Calculated properties

O vacancy in the vicinity of the a-InGa₃Zn₂O₈/a-HfO₂ interface, within a-HfO₂, 5.5 Å beyond interface 2, first shell of 4 Hf by r²SCAN (remark: one site in one model; shallow levels aren't counted; a nearby site is lower; a lower state of another sort isn't counted; a lower structure may be missing) -> stable charge across the gap of amorphous InGa3Zn2O8 2 e